At the PBEsol on HSE06 geometries level, osmium on the indium site ($\mathrm{Os_{In}}$) in c-In$_{2}$O$_{3}$ (charge +2, spin 3/2, on the In site with 6 O at a mean 2.18 Å, about S6 symmetry, nucleus: Os with 6 O at 1.97 to 1.98 Å, part of the defect and with the most spin) (remark: transition-metal guests' couplings missed their lab check; the orbital term is left out, and may be large; the isotropic part lacks core polarization) shows a dipolar hyperfine coupling constant T of ¹⁸⁹Os (A$_{∥}$ = A$_{iso}$ + 2T) of 3.04 MHz.
According to PBEsol on HSE06 geometries, an osmium substitutional ($\mathrm{Os_{C}}$) in cubic C (space group Fd$\bar{3}$m) (charge -1, spin 1/2, about C3v symmetry, nucleus: Os with 12 C at 1.82 to 2.59 Å, part of the defect and with the most spin) (remark: transition-metal guests' couplings missed their lab check; the orbital term is left out, and may be large; the isotropic part lacks core polarization) has a dipolar hyperfine coupling constant T of ¹⁸⁹Os (A$_{∥}$ = A$_{iso}$ + 2T) of 131 MHz.